InSc2AlS6 [R3]; DFT-LDA; electron effective mass m* 0.64 mₑ
MgCd2ZnO4 [P3m1]; r²SCAN; electron effective mass m* 0.17 mₑ
cubic ZrSiO4 [F-43m, no. 216]; WC; electron effective mass m* 0.68 mₑ
tetragonal Sr2HfTiO6 [I4/m, no. 87], -1.5% biaxial strain in the (001) plane; GGA-PBEsol (remark: doubtful); electron effective mass m* 0.80 mₑ
hexagonal CaBaH4 [P-6m2, no. 187]; DFT-LDA (remark: doubtful: the gap is so narrow that the bands may be inverted); electron effective mass m* 0.43 mₑ
cubic LaSnAlTiO6 [F-43m, no. 216]; GGA-PBE (remark: doubtful); electron effective mass m* 1.50 mₑ
hexagonal HfSiC2 [P6_3mc, no. 186]; GGA-PBEsol; electron effective mass m* 0.50 mₑ
monoclinic Cd2Mg3Se2Te3 [Cm, no. 8]; r²SCAN; electron effective mass m* 0.18 mₑ
trigonal CdHg3Zn2S6 [P3m1, no. 156]; r²SCAN; electron effective mass m* 0.09 mₑ
Cs2PbSnBr6 [Fm-3m], +0.8% uniaxial strain along [001]; r²SCAN (remark: doubtful: the result may have an error that comes from the set-up or the analysis); electron effective mass m* 0.20 mₑ
tetragonal KLiO [I4/mmm, no. 139]; r2SCAN+D3(BJ)-ATM+SOC; electron effective mass m* 0.52 mₑ
rhombohedral In3AlO6 [R3, no. 146], +0.5% biaxial strain in the (11-20) plane; GGA-PBEsol; electron effective mass m* 0.20 mₑ
GeSnO4 [P-6m2]; r²SCAN; electron effective mass m* 0.33 mₑ
trigonal YScGaN3 [P3m1, no. 156]; WC; electron effective mass m* 0.35 mₑ
orthorhombic Zn3SO2 [Cmc2_1, no. 36], +1.5% biaxial strain in the (001) plane, other dimensions held; GGA-PBE; electron effective mass m* 0.15 mₑ
cristobalite-like GeSe2 [I-42d, no. 122], -2.4% uniaxial strain along [100], other dimensions held; GGA-PBEsol; electron effective mass m* 0.48 mₑ
tetragonal LuScO2I2 [P4mm, no. 99]; DFT-LDA; electron effective mass m* 2.45 mₑ
rhombohedral Al2TeSe [R3m, no. 160]; DFT-LDA; electron effective mass m* 0.33 mₑ
AgPO3 [R3m]; PBEsol+D3; electron effective mass m* 0.43 mₑ
monoclinic Si2GeO6 [C2, no. 5], -3% biaxial strain in the (001) plane; GGA-PBE; electron effective mass m* 0.52 mₑ
trigonal Ge2Sc2Te5 [P-3m1, no. 164], +2% uniaxial strain along [1-100]; DFT-LDA; electron effective mass m* 0.42 mₑ
CoRh2O4 [Fd-3m], +1% biaxial strain in the (001) plane; r²SCAN; electron effective mass m* 0.55 mₑ
tetragonal Li2HfWO6 [P4/m, no. 83]; r²SCAN (remark: doubtful); electron effective mass m* 0.71 mₑ
SiGeP2O [P21]; r²SCAN; electron effective mass m* 0.43 mₑ
monoclinic ScCu2InO4 [C2/m, no. 12]; GGA-PBE; electron effective mass m* 0.51 mₑ
orthorhombic TlInSeTe [Ima2, no. 46], +2% biaxial strain in the (010) plane, other dimensions held; GGA-PBEsol; electron effective mass m* 0.42 mₑ
orthorhombic Ag2CdSiSe4 [Aem2, no. 39]; GGA-PBE; electron effective mass m* 0.09 mₑ
trigonal Ga8TeSe7 [P3m1, no. 156], -0.8% biaxial strain in the (0001) plane; PBE+D3(BJ); electron effective mass m* 0.11 mₑ
hexagonal WMoSe2Te2 [P-6m2, no. 187], +0.75% biaxial strain in the (0001) plane; PBE+D3(BJ); electron effective mass m* 0.67 mₑ
hexagonal In2GaAlO6 [P-6m2, no. 187], -1% biaxial strain in the (11-20) plane; GGA-PBEsol; electron effective mass m* 0.23 mₑ
hexagonal NaLiSe2 [P6_3/mmc, no. 194], on the lattice of NaLiS2; optB86b-vdW; electron effective mass m* 0.41 mₑ
YNbO4 [P-4m2]; r²SCAN (remark: doubtful); electron effective mass m* 0.69 mₑ